With DFT (r2SCAN), we obtain for γ-NaFeO2 a calculated band gap of 2.62 eV.
With DFT (r2SCAN), we obtain for ordered Ba2.5Sr0.5O5C (space group P1, #1) a calculated least direct gap of 4.16 eV.
Calculations on KAu2O4 (space group I41/a) with DFT (PBE) yield a density of 7.28 g/cm³, an energy above competing phases of -20 meV/atom, a cohesive energy of 3.30 eV/atom and a states at Fermi level of 0.36 per eV per atom.
With hybrid DFT (HSE06), we obtain for UPuCl8 (space group I-4) a band gap by HSE06 of 1.57 eV.
With r2SCAN+rVV10, we obtain for AgAuTe2 (space group I-42d) a density of 9.77 g/cm³, a cohesive energy of 2.93 eV/atom and a states at Fermi level of 0.487 per eV per atom.
Calculations on Cs2CaCl4 (space group I4/mmm) with HSEsol yield a volume of 34.6 Å³ per atom.
Calculations on CrBO3 (space group R-3c, #167) with DFT (r2SCAN) yield an energy of formation of -2.52 eV per atom.
Calculations on Ni2TaAl (space group Fm-3m, #225) with DFT (r2SCAN) yield a shear modulus of 67 GPa and a Young's modulus of 181 GPa.
With DFT (r2SCAN), we obtain for ScPdBe (space group Pnma) a net moment of 0.00 μB per atom.
With DFT (PBE), we obtain for LiSc4Mg5 (space group P4/mmm, #123) an energy of formation of -0.04 eV per atom.
With r2SCANh, we obtain for Li5Ni3O8 (space group R-3m) a volume of 7.9 Å³ per atom.
Calculations on ZrRe2 (space group P63/mmc) with DFT (r2SCAN) yield a density of 14.78 g/cm³, a cohesive energy of 7.34 eV/atom and a states at Fermi level of 0.76 per eV per atom.
Calculations on Ca6HfO8 (space group Fm-3m, #225) with hybrid DFT (HSE06) yield a calculated least direct gap of 5.85 eV, a density of 4.19 g/cm³ and an energy above competing phases of 3 meV/atom.
With DFT (r2SCAN), we obtain for LiMnP (space group P4222, #93) a net moment of 0.00 μB per atom.
With hybrid DFT (HSE06), we obtain for K2CdSnTe4 (space group I-42m) a calculated least direct gap of 1.69 eV.
With r2SCAN+U, we obtain for La2CuCoO6 (space group R-3, #148) a largest atomic moment of 2.79 μB, a magnetisation of 0.20 T and a lead of parallel spins over the best other order of 247 meV per magnetic atom.